DFT results

Q: What does transition-state theory on r2SCAN+rVV10 (no better than guessing on published processes) give for the initial uptake of bis(cyclopentadienyl)dimethylhafnium after the inhibitor trimethoxy(propyl)silane (100 Pa; a layer with a one-molecule gap in each cell wherever it stays) on clean (110) surface of tungsten in comparison with amorphous SiO2 bearing 4.1 OH per square nanometer (partial pressure of the precursor: 10 Pa) (remark: this method missed its lab check on sticking probabilities; first steps on ideal surfaces, not a film's selectivity; one patch of a glass that a learned potential made; the slab has a lower form; this approach missed its lab check on selectivity)?
A: The log10 of the ratio of the uptake rate on W(110) to that on SiO2 at 150 °C is 0.0.